(11-20) LuF3 surface (P-3m1, No. 164), 3.9 Å film; PBE; surface energy σ: 0.14 J/m²
HfZrSiN4 (I212121, No. 24); PBE; average volume per atom: 12.5 Å³/atom
CoNiAl2 (P4/mmm, No. 123), zinc atom occupying a cobalt lattice site (ZnCo), 1 in 8; PBEsol; substitution energy: 1.41 eV
Pt2SSe2Te (Cm, No. 8), phosphorus atom occupying a sulfur lattice site (PS), 1 in 6; PBEsol; substitution energy: 0.14 eV